{"compound": "Pd5Pt3", "space_group": "R-3m, no. 166", "method": "r2SCAN", "remark": "the magnetic order is undecided", "magnetic moment [μB/atom]": 0.26}
{"compound": "MnGeBr4", "space_group": "C2/m, no. 12", "method": "r2SCAN+U+rVV10", "bulk elastic modulus [GPa]": 21}
{"compound": "AgCuInGaTe4", "space_group": "I-4", "method": "an optimally tuned hybrid (PBE-based)", "tuned short-range Hartree–Fock exchange fraction [%]": 28.6, "second central moment of the Wannier function used in the tuning procedure [Å²]": 8.31}
{"compound": "SrZnIn3", "space_group": "I4mm", "system": "(112) surface", "method": "r2SCAN", "remark": "on the Zn side of (112), C next to Sr and Zn, H to In, Sr and Zn", "r2SCAN dissociative adsorption energy of CH4 (adjacent fragments) [eV]": 0.61}
{"compound": "In2TeO6", "space_group": "P321, no. 150", "method": "HSE06", "computed band gap E_g [eV]": 3.09}
{"compound": "Sc3Se", "space_group": "Pnma", "system": "(121) surface", "method": "r2SCAN", "electron work function [eV]": 3.20}
{"compound": "orthorhombic perovskite CaHfO3", "method": "r2SCAN", "density [g/cc]": 6.99, "energy relative to the most stable decomposition products [meV atom⁻¹]": -38, "cohesive energy (E_coh) [eV per atom]": 7.07}
{"compound": "Cu2MgSnS4", "space_group": "Pmn21, no. 31", "method": "r2SCAN", "volume [Å^3/atom]": 20.6}